compound & space group & case & theory & integrated spin magnetization in the atom's Voronoi volume [electrons] \\
\hline
C & Fd-3m & native carbon interstitial, charge +1, spin 1/2, about D2 symmetry, nucleus: C with 4 C at 1.55 to 1.58 Å, 2.57 Å from the atom with the most spin, mean of 4 alike & r2SCAN on HSE06 geometries & 0.005 \\